DFT results

compound  space group  system  functional  remark  result
BN  F-43m  W migration by the interstitial mechanism, path: the lowest for long-range travel, charge +2  HSE06  a rival form or path lies close; not checked against measurements  lowest eigenvalue of the saddle-point elastic dipole tensor relative to the orientation-averaged ground state (positive for lattice expansion) -11.3 eV; middle principal value of the elastic dipole difference between the transition state and the orientational average of the ground state, positive for expansion -7.6 eV; max. principal value of the migration dipole tensor, transition state minus orientational average of the ground state (> 0 for expansion) 3.4 eV
elemental silicon-I  -  Fe interstitial defect next to a H interstitial defect, charge +1, spin 1, about Cs symmetry, nucleus: H with 2 Si at 1.64 to 1.72 Å, part of the defect, 3.09 Å from the atom with the most spin  DD-PBE0 on HSE06 geometries  -  isotropic hyperfine constant a of the ¹H nucleus -44.9 MHz; axial component b of the ¹H hyperfine tensor (with A∥ = a + 2b) 2.52 MHz; site spin magnetisation (Voronoi-cell integration) -0.043 electrons
interstitial C at the asymmetric 52.2° grain boundary (3 -4 0)/(2 -11 10) (Σ75) in bcc W  -  site ranked 122 of 135 from the most stable by a learned potential, 0.66 solute atoms per nm²  r²SCAN  not checked against measurements  solute energy relative to that at its most favourable site in bulk W (negative values indicate a segregation tendency) -0.36 eV
gaseous GaEt3(CO)  -  -  PBE0-D3(BJ)  -  shortest Ga-C distance, centre to ligand 1.985 Å; d_max(Ga-C), center to ligand 2.381 Å; intrinsic atomic orbital partial charge on the central gallium 0.71 e; net Bader charge on the Ga center 1.29 e